DFT results

Compound, Theory, Remark, Reaction enthalpy at 298 K [eV]
reaction RhCl(PF3)2(g) + 1/2 H2O(g) → Rh(s) + 2 PF3(g) + 1/4 O2(g) + HCl(g), CCSD(T) with measured sublimation enthalpies, -, 0.96
reaction MoCp(CO)2(NO)(g) → Mo(s) + 3/2 C2H2(g) + HCN(g) + 3 CO(g) + 1/2 H2(g), CCSD(T) with measured sublimation enthalpies, -, 3.63
reaction RuOF4(g) + 2 HCHO(g) → Ru(s) + CO2(g) + CO(g) + 4 HF(g), ωB97M-V with measured sublimation enthalpies, this method missed its lab check, -6.94
reaction Ir(CH2CHCH2)3(g) + 21/2 O2(g) → Ir(s) + 9 CO2(g) + 9/2 H2(g) + 3 H2O(g), ωB97M-V with measured sublimation enthalpies, this method missed its lab check, -45.65
the reaction MoCl4(g) + Si3H8(g) → MoSi2(s) + SiCl4(g) + 4 H2(g), CCSD(T) with measured sublimation enthalpies and rev-vdW-DF2's formation energy of the solid, -, -6.02
reaction 14 Al(CH3)2Cl(g) + TiI4(g) → Al3Ti(s) + 7 Al(CH3)Cl2(g) + 4 AlI(g) + 21 CH3(g), ωB97M-V with measured sublimation enthalpies and rev-vdW-DF2's formation energy of the solid, this method missed its lab check, 41.73
reaction Rh(CH2CHCH2)3(g) + 3/2 Al(CH3)2Cl(g) → RhAl(s) + 1/2 AlCl3(g) + 3 CH3CHCH2(g) + 3/2 C2H2(g) + 3/2 H2(g), CCSD(T) with measured sublimation enthalpies and rev-vdW-DF2's formation energy of the solid, -, 0.35
the reaction Ti(C6H6)2(g) + 2 SiH3CH3(g) → TiSi2(s) + 7/3 C6H6(g) + 5 H2(g), CCSD(T) with measured sublimation enthalpies and rev-vdW-DF2's formation energy of the solid, -, -0.56